Calculated properties

monoclinic HfO<sub>2</sub> (#14), O vacancy, charge +1, spin 1/2, on the O site with 3 Hf at a mean 2.08 Å, about C1 symmetry, nucleus: Hf with 7 O at 2.04 to 2.25 Å, 3.39 Å from the atom with the most spin
functional: DFT-HSE06
remark: hardly checked against measurements for such a metal; the orbital term is left out, and may be large; the isotropic part lacks core polarization
¹⁷⁷Hf Fermi contact hyperfine interaction: 14.5 MHz
b(¹⁷⁷Hf) in A∥ = a + 2b: 0.40 MHz